Calculated properties

Calculations on rhombohedral NaFeSe2 (space group #146) with r²SCAN+rVV10 yield a ρ_calc of 3.64 g cm⁻³, a formation energy ΔE_cp relative to the most competing phases of 113 meV per atom and an E_coh per atom of 3.52 eV atom⁻¹. With r²SCAN+rVV10, we obtain for orthorhombic Y2RuO7 (space group #63) an E_f of -2.2 eV atom⁻¹. Calculations on tetragonal ThFe6Ni6 (space group #129) with DFT (r2SCAN) yield an E_f of -0.1 eV atom⁻¹. With r²SCAN+rVV10, we obtain for trigonal NaLiSrS2 (space group #156) a net magnetic moment μ of 0.0 μ_B/atom. Calculations on tetragonal ordered Rb0.5Na0.5MnP (space group #129) with r²SCAN+rVV10 yield a ρ_calc of 3.65 g cm⁻³, a formation energy ΔE_cp relative to the most competing phases of 6 meV per atom and an E_coh per atom of 3.34 eV atom⁻¹. With DFT (r2SCAN), we obtain for triclinic MnZrGeN3 (space group #2) a maximum local magnetic moment of 3.65 Bohr magnetons, a magnetisation μ_0M of 0.00 T and an energy of the lowest non-ferromagnetic order relative to the ferromagnetic state of -281 meV per magnetic atom. Calculations on Ga2TiO2 (space group C2221) with DFT (r2SCAN) yield an E_f of -1.8 eV atom⁻¹. With r²SCAN+rVV10, we obtain for Ge4S7F2 (space group C2) a net magnetic moment μ of 0.0 μ_B/atom.